Computed values

Compound & Space group & Functional & Formation energy per atom [eV per atom] & expt. \\
\hline
Zr32O9N27 & P3m1, no. 156 & r²SCAN & -2.23 & - \\
TeO3 (tellurium trioxide) & Pnma, no. 62 & HSE06 & -0.77 & TeO3 (R-3c): formation enthalpy -348 kJ/mol (298 K) \\
Mo2P (dimolybdenum phosphide) & Pnma, no. 62 & r²SCAN & -0.31 & - \\
Nb5Ge2Sb & I4/mcm, no. 140 & r²SCAN & -0.47 & - \\
K5In(CN2)3 & P1 & r2SCAN+rVV10 & -0.50 & - \\
Cs2CaO2 & Ibam & r2SCAN+rVV10 & -1.93 & - \\
NaNb6Ge6Sb6 & P4/nmm & r2SCAN+rVV10 & -0.38 & - \\
Zr3SnC2Sb & P21/m, no. 11 & r²SCAN & -0.75 & - \\
TaReO6 & P1 & r²SCAN & -2.26 & - \\
Ti3Au2C2 & P63mc, no. 186 & r²SCAN & -0.77 & - \\
Sr2MgH2S2 & I4/mmm & HSE06 & -1.40 & - \\
Tl4Al2SiTe2S5 & P-1, no. 2 & r2SCAN+rVV10 & -0.74 & - \\
OsSiS & Pmn21, no. 31 & r2SCAN+rVV10 & -0.42 & - \\
MgRuSi & Pnma & r²SCAN & -0.52 & - \\
SrPbCu16Be7Si7Te32 & P-42m, no. 111 & HSEsol & -0.27 & - \\
Ni2Te & R3m, no. 160 & r²SCAN & -0.05 & - \\
La2Sc2SnGeO & C2/m & r²SCAN & -1.63 & - \\
RaPbO3 & Pm-3m & r2SCAN+rVV10 & -1.93 & - \\
CuZn7Ta16O48 & C2/m, no. 12 & r2SCANh & -2.78 & - \\
SnGe2Si & I-42d & PBEsol & 0.04 & - \\
Pb12O17 & P1, no. 1 & r²SCAN & -1.11 & - \\
ScZrNiSi4Te2 & Cmmm, no. 65 & r²SCAN & -0.70 & - \\
BaSc2Zr2C3 & P21/m, no. 11 & r²SCAN & -0.70 & - \\
AgAlSeS & P1 & r2SCAN+rVV10 & -0.80 & - \\